First-principles data

IO6RbSn (P312) | r²SCAN | calculated electronic band gap 3.14 eV
Ba2Cu2HgO4 (C2/m) | r²SCAN with independent particles and HSE06's gap, where absorption reaches 1 per μm (remark: by direct transitions alone, 0.11 eV above the indirect gap) | optical absorption edge taken at α = 1 μm⁻¹ 3.05 eV
HfSSi (P4/nmm) | r²SCAN | net magnetization 0.00 μB/atom
KNa3Cl4 (Pm-3m) | HSE | calculated direct band gap 6.29 eV
Ca6SiN2Se (P4/mmm) | HSE | net magnetization 0.00 μB/atom
Zr3Tl4 (P4/mbm) | r²SCAN | spin polarization of the current (negative for minority spin) 0.0 % | lowest plasma frequency ωp along any direction 2.10 eV | maximum plasma frequency over all directions 2.73 eV | resistivity–mean free path product 28.5 10⁻¹⁶ Ω m² | ρ × λ (best axis) 23.2 10⁻¹⁶ Ω m² | ρ × λ (worst-case axis) 32.3 10⁻¹⁶ Ω m²
YBiCI2 (P3m1) | r²SCAN+D4 | formation energy -0.46 eV/atom
CuScTe2 (P3m1) | r²SCAN (remark: without LO-TO splitting) | ω_max(Γ) 231 cm⁻¹